Calculated properties

| crystal | symmetry | functional | remark | volume per atom [Å^3/atom] |
|---|---|---|---|---|
| Mo3Co2NiSi3 | P3m1 | DFT-PBEsol | - | 14.0 |
| Nb5Se4 | I4/m | DFT-PBEsol | - | 18.3 |
| Li5Cu | Amm2 | HISS | doubtful: it relaxed to a cell whose proportions differ from the given one's by over 8% | 17.7 |
| La4Ag2O | I4/mmm | MACE-MPA-0 (machine-learned potential) | - | 27.6 |